compound	space group	theory	remark	result
C8H7BrO2	No. 4	r²SCAN+rVV10	-	electron effective mass 3.50 m_e
Ca3In12Sn	P4/mmm	DFT-r2SCAN	-	electrons per atom (filled shells, In 5s) 1.3; band centre from the Fermi level (filled shells, In 5s) -4.93 eV; electrons per atom (filled shells, In 5p) 2.0; band centre from the Fermi level (filled shells, In 5p) -2.96 eV; electrons per atom (filled shells, Sn 5s) 1.6; band centre from the Fermi level (filled shells, Sn 5s) -6.33 eV
Ag3In2GaSe6 (silver indium gallium selenide)	No. 5	r²SCAN+rVV10	-	elastic constant (C46) 0.2 GPa
TaNb2Ge6 (tantalum niobium germanide)	No. 21	DFT-r2SCAN	-	interband ε2 (3 eV) 26; interband ε2 (5 eV) 16
Sc4Zr9Zn11	Cmmm	DFT-r2SCAN	-	formation energy -0.2 eV/atom
Rb2Ag2NpS4	C2/m	r²SCAN+rVV10	-	electron density of states mass 8.6 m_e; effective density of conduction states at 300 K 6.3e+20 per cm³; distance to the next conduction band of its spin 0.01 eV; hole mass 1.4 m_e; hole density of states mass 2.7 m_e; effective density of valence states at 300 K 1.1e+20 per cm³
La-Fe-Al compound LaFeAl11	No. 12	DFT-r2SCAN	metallic, and in good metals electrons carry most of the heat	bulk over shear modulus 1.78; longitudinal sound speed 6.38 km/s; transverse sound speed 3.62 km/s; mean sound speed 4.02 km/s; Debye temperature 467 K; minimum lattice thermal conductivity 1.1 W/(m K)
Y5Co2O12 (yttrium cobalt oxide)	No. 1	r²SCAN+U	-	elastic constant (C11) 294 GPa; elastic constant (C12) 110 GPa; elastic constant (C13) 99.0 GPa; elastic constant (C22) 319 GPa; elastic constant (C23) 116 GPa; elastic constant (C33) 252 GPa